DFT results

r2SCAN meta-GGA gives N1 Zn1 Zr1 (space group I4/mmm) a mean atomic volume of 14.4 A^3/atom.
r2SCAN meta-GGA predicts that PtZn2 (space group P-6m2) (no spin) has a mean atomic volume of 14.6 A^3/atom.